DFT results

compound & system & functional & remark & highest harmonic wavenumber [cm-1] \\
\hline
GeCl4(OH)(H2O)⁻ (aq) & octahedral, singlet & B3LYP-D4/C-PCM with no outer waters & - & 3796 \\
[Fe(C2H3O2)(H2O)5]+ in water & octahedral, quintet, ligand bound by 1 carboxyl O; ligand, in any protonation state: acetate & B3LYP-D4/C-PCM with no outer waters & - & 3834 \\
aqueous-phase HNO3 & singlet, protonated at O; ligand, in any protonation state: nitrate & B3LYP-D4/C-PCM with no outer waters & - & 3630 \\
aqueous [Cu(C4H4O5)(H2O)5] complex & octahedral, doublet, ligand bound by 1 carboxyl O, protonated at alcohol O; ligand, in any protonation state: L-malate & B3LYP-D4/C-PCM with no outer waters & - & 3844 \\
[SnCl4(OH)2]²⁻ in aqueous solution & octahedral, singlet & B3LYP-D4/C-PCM with no outer waters & - & 3766 \\
aqueous species Fe(C3H6NO3)(H2O)4²⁺ & octahedral, sextet, ligand bound by 1 alcohol O and 1 carboxyl O, protonated at amine N; ligand, in any protonation state: L-serinate & B3LYP-D4/C-PCM with no outer waters & - & 3814 \\
SbF2(OH)2⁻ (aq) & seesaw, singlet & B3LYP-D4/C-PCM with no outer waters & - & 3767 \\
[HfF3(OH)3]²⁻ in aqueous solution & octahedral, singlet & B3LYP-D4/C-PCM with no outer waters & - & 3839 \\
aqueous [CrCl3(H2O)3] & octahedral, quartet & B3LYP-D4/C-PCM with no outer waters & - & 3794 \\
[MnCl4]²⁻ in aqueous solution & tetrahedral, sextet & B3LYP-D4/C-PCM with no outer waters & - & 261 \\
aqueous [In(C6H4O2)(OH)(H2O)3] complex & octahedral, singlet, ligand bound by 2 phenolic O; ligand, in any protonation state: catecholate & B3LYP-D4/C-PCM with no outer waters & - & 3818 \\
[Cr(HO2)2(H2O)4]+ in water & octahedral, quartet, ligand bound by 2 O, protonated at O ×2; ligand, in any protonation state: peroxide & B3LYP-D4/C-PCM with no outer waters & - & 3800 \\
aqueous [Co(OH)4]²⁻ & tetrahedral, quartet & B3LYP-D4/C-PCM with no outer waters & - & 3804 \\
InCl3(OH)(H2O)2⁻ (aq) & distorted octahedral, singlet & B3LYP-D4/C-PCM with no outer waters & - & 3822 \\
aqueous species Ga(C6H5O2)(H2O)4²⁺ & octahedral, singlet, ligand bound by 1 phenolic O and 1 phenolic OH, protonated at coordinated phenolic O; ligand, in any protonation state: catecholate & B3LYP-D4/C-PCM with no outer waters & - & 3791 \\
[Fe(C2H2O2S)(H2O)4]+ in water & octahedral, sextet, ligand bound by 1 carboxyl O and 1 thiol S; ligand, in any protonation state: thioglycolate & B3LYP-D4/C-PCM with no outer waters & a ligand is largely a radical, so the oxidation state is only formal & 3820 \\